DFT results

crystal, space group, case, method, remark, result, experiment
magnesium cyanamide, "R-3m, #166", under biaxial strain of +1% in the (11-20) plane, GGA-PBEsol, doubtful: two programs disagree under PBEsol, mean lattice thermal conductivity at 300 K 22.53 W/(m K); lattice thermal conductivity along the c axis at 300 K 27.18 W/(m K); mean lattice thermal conductivity at 300 K with a single isotope of each element 23.26 W/(m K), -
Zr5NbC6, "P-3m1, #164", -, r²SCAN, -, volume 12.7 Å³ per atom, -
MgSrO2, "P3_121, #152", lattice parameters set to BaMgO2 values, rigid-ion Morse (force field), without LO-TO splitting, highest zone-center phonon 582 cm⁻¹, -
Bi2Mg2Ba2O, "P6_3/mmc, #194", -, GGA-PBEsol, -, formation energy -1.33 eV per atom, -
ordered MgPbS0.5Se1.5, "P3m1, #156", -, SCAN, -, volume 31.0 Å³ per atom, -
AlInO3, "R3m, #160", under an applied pressure of 3 GPa, GGA-PBEsol, -, theoretical smallest direct gap 2.506 eV, -
B3N2P, "Imm2, #44", -, GGA-PBEsol, -, lowest optical phonon at the zone centre (negative if imaginary) 358.3 cm⁻¹; mean lattice thermal conductivity at 300 K 187.6 W/(m K); mean lattice thermal conductivity at 300 K with a single isotope of each element 209.9 W/(m K), -
GaSr2Ge, "Amm2, #38", lattice parameters set to Ca2GaGe values, GGA-PBEsol, -, "density of states within about 0.2 eV of the Fermi level 0.461 states/eV per atom; mean Fermi velocity 2.768 10⁵ m/s; Drude plasma energy (mean over directions) 2.056 eV; resistivity times mean free path, ρλ (mean over directions) 37.75 10⁻¹⁶ Ω m²", -
anti-ThCr2Si2-type BiEr2O2, "I4/mmm, #139", -, r²SCAN, -, volume 20.4 Å³ per atom, -
ordered PbSbO2Br0.5Cl0.5, "Amm2, #38", -, r²SCAN, -, static dielectric constant 27.4, -
ordered SrSb0.5As2.5, "Cm, #8", -, HSE06, -, theoretical band gap 0.74 eV, -
Zn3As2O8, P-1, -, GGA-PBEsol, -, bulk modulus 75 GPa, -
PtRhIrTi, "Pmmm, #47", -, GGA-PBEsol, -, lowest optical phonon at the zone centre (negative if imaginary) 126.0 cm⁻¹, -
InGa3N3As, Cm, +1% biaxial strain in the (010) plane, r²SCAN, -, lattice constant a 11.40 Å; lattice constant b 3.441 Å; lattice constant c 6.165 Å; density 6.145 g/cm³; mean distance to the nearest neighbour 2.045 Å; shortest distance from As to its first shell of neighbours 2.342 Å, -
ordered Mg0.5Zn0.5SnAs2, "Pc, #7", -, r²SCAN, without LO-TO splitting, highest zone-center phonon 297 cm⁻¹, -
ordered Mg0.2Cd0.4Zn0.4Se, "Imm2, #44", -, r²SCAN, -, hole mass (harmonic mean over directions) 0.336 m_e, -
3R-tungsten disulfide, "R3m, #160", under uniaxial strain of +2.4% in the [1-100] direction, LDA, -, theoretical band gap 0.89 eV, "unstrained WS2 (3R, R3m): optical gap = 2.07 eV"
Al3NiCuRu, "P3m1, #156", -, HSE12s, -, density of states within about 0.2 eV of the Fermi level 0.404 states/eV per atom, -
ZrMgN2, "R-3m, #166", under an applied pressure of 10 GPa, r²SCAN, -, volume 10.9 Å³ per atom, -
Hf3S2SeTe3, "R3, #146", under biaxial strain of -2% in the (0001) plane, rVV10, -, volume 26.8 Å³ per atom, -
CuRuAl2, "Fm-3m, #225", lattice parameters set to Ti2RuCu values, r²SCAN, -, mean distance to the nearest neighbour 2.652 Å; mean distance from the Al site to its 8 nearest neighbours 2.652 Å, -
W2IrNi, Pmm2, -3% uniaxial strain along [100], BEEF-vdW, -, volume 14.3 Å³ per atom, -
NbRhBi, F-43m, -, AM05, -, magnetic moment 0.00 μB per atom, -
ordered LiSrBr0.5Cl2.5, "P1, #1", -, GGA-PBEsol, -, lowest optical phonon at the zone centre (negative if imaginary) 69.58 cm⁻¹; mean electronic relative permittivity 3.025; long-wavelength refractive index (mean over directions) 1.739, -
Sn2TiTe6, P-3m1, -, r2SCAN+D3(BJ), -, lowest optical phonon at the zone centre (negative if imaginary) 16.94 cm⁻¹, -
RhPt3Mo4, "Cmm2, #35", -, rev-vdW-DF2, doubtful: it includes the strain energy of another functional's geometry, formation energy -0.33 eV per atom, -
Al3CdN, "Pm-3m, #221", -, HISS, -, volume 13.9 Å³ per atom, -
ordered HgSi0.5Ge0.5P0.5As1.5, "P1, #1", -, r²SCAN, -, volume 23.9 Å³ per atom, -
MnCrNb2, "Fm-3m, #225", under uniaxial strain of +2% in the [001] direction, HSE06, -, volume 14.4 Å³ per atom, -
VNbGaCrO8, "Cm, #8", -, GGA-PBEsol, -, shear modulus (Hill average) 50.37 GPa; Young's modulus (Hill average) 128.4 GPa; highest zone-centre vibration of the computed cell 907.5 cm⁻¹; largest spin moment on one atom 2.360 μB; energy of mixing from CrGaV2O8 and CrGaNb2O8 in the C2/m structure 8.056 meV/atom; Poisson's ratio (Hill average) 0.275, -
TiHf2SiC4, "P3m1, #156", under an applied pressure of 4 GPa, LDA, -, volume 13.1 Å³ per atom, -
AgYCaTe3, "Cmcm, #63", -, r²SCAN, without LO-TO splitting, highest zone-center phonon 179 cm⁻¹, -